At the RPBE level, Nb3CS2 [P-3m1] (remark: doubtful: it includes the strain energy of another functional's geometry) shows an energy of formation of -0.6 eV/atom.
According to DFT-PBEsol, rhombohedral Al1 Ga1 O3 [R3̄] has an energy of formation of -2.5 eV/atom.
According to PET-OMAD-S (machine-learned potential), InGaPSb [Pm] has an energy of formation of -0.1 eV/atom.
According to r2SCAN+rVV10, Sr2ZrTiO6 [Fm-3m] has an energy of formation of -3.6 eV/atom.
At the PBE+U level, monoclinic Co1 Fe1 O8 Te3 [C2] shows an energy of formation of -1.5 eV/atom.
According to PBE+U, tetragonal Co9 Eu1 In2 [P4/mbm] has an energy of formation of 0.0 eV/atom.
According to DFT-PBE, tetragonal F2 Fe2 O1 S2 Sr2 [I4/mmm] (ferromagnetic order) has an energy of formation of -2.0 eV/atom.
According to DFT-PBE, rhombohedral As2 Mg1 Si1 [R3̄m] has an energy of formation of -0.1 eV/atom.
At the MACE-MPA-0 (machine-learned potential) level, IrCoSi2 [Pmc21] shows an energy of formation of -0.6 eV/atom.
According to PBE+D3(BJ), zinc-blende GeC [F-43m] has an energy of formation of 0.3 eV/atom.
According to DFT-PBEsol, monoclinic Al3 N4 Sc1 [Pm] has an energy of formation of -1.5 eV/atom.
At the rVV10 level, monoclinic Ge6 Se5 Sn2 Te3 [Pm] shows an energy of formation of -0.2 eV/atom.
At the DFT-r2SCAN level, orthorhombic Mo1 N3 Zr2 [Immm] (remark: doubtful: it includes the strain energy of another functional's geometry) shows an energy of formation of -1.4 eV/atom.
At the PBE+D3(BJ) level, monoclinic Hf1 S1 Se1 [C2/m] shows an energy of formation of -1.5 eV/atom.
According to DFT-PBE, trigonal Mn2 Te3 Zn1 [P3̄m1] has an energy of formation of -0.1 eV/atom.
According to DFT-PBE, tetragonal Ba2 Nb1 O6 Ti1 [P4/mmm] has an energy of formation of -3.0 eV/atom.
According to r2SCAN+rVV10, Ba3Hf3Al2P2 [P-4m2] (remark: doubtful: it includes the strain energy of another functional's geometry) has an energy of formation of 0.0 eV/atom.
According to PBE+D3(BJ), orthorhombic Mo3 S8 W1 [Imm2] has an energy of formation of -1.0 eV/atom.
At the vdW-DF-cx level, Pb2TiSnO6 [Pmm2] (remark: doubtful: it includes the strain energy of another functional's geometry) shows an energy of formation of -2.1 eV/atom.
According to PET-OMat-S (machine-learned potential), monoclinic C4 Cr1 Hf2 Zr1 [C2/m] has an energy of formation of -0.6 eV/atom.
At the DFT-PBE level, ScBSb2 [Amm2] (remark: doubtful: it includes the strain energy of another functional's geometry) shows an energy of formation of 0.1 eV/atom.
According to PET-OMat-S (machine-learned potential), hexagonal Cd1 Hf1 Rb2 Se4 [P6̄m2] has an energy of formation of -0.8 eV/atom.
At the PET-OMat-S (machine-learned potential) level, rhombohedral C1 N1 Nb1 Ta1 [R3m] shows an energy of formation of -0.8 eV/atom.
According to SevenNet-l3i5 (machine-learned potential), SnGe2Se3 [P3m1] has an energy of formation of -0.3 eV/atom.
At the DFT-r2SCAN level, orthorhombic O4 Ta1 Ti1 [Cmmm] (remark: doubtful: it includes the strain energy of another functional's geometry) shows an energy of formation of -3.1 eV/atom.
According to DFT (LDA), hexagonal Mo1 S4 Ti1 [P6̄m2] (remark: doubtful: it includes the strain energy of another functional's geometry) has an energy of formation of -1.2 eV/atom.
According to DFT-r2SCAN, rhombohedral Hf1 O2 Sr1 [R3m] (remark: doubtful: it includes the strain energy of another functional's geometry) has an energy of formation of -2.7 eV/atom.
According to vdW-DF-cx, monoclinic Al1 O8 Sr4 V1 [C2/m] (remark: doubtful: it includes the strain energy of another functional's geometry) has an energy of formation of -3.2 eV/atom.
According to DFT-PBE, orthorhombic Au3 Cu3 Sb2 [Pmm2] (remark: doubtful: it includes the strain energy of another functional's geometry) has an energy of formation of 0.1 eV/atom.
At the DFT-PBEsol level, tetragonal Ca1 Cl4 Cs2 [I4/mmm] shows an energy of formation of -2.3 eV/atom.
According to PET-OMat-S (machine-learned potential), orthorhombic N8 Si6 Sr1 [Imm2] has an energy of formation of -1.2 eV/atom.
At the DFT-PBE level, hexagonal C2 Nb1 Si1 Ti2 [P6̄m2] shows an energy of formation of -0.8 eV/atom.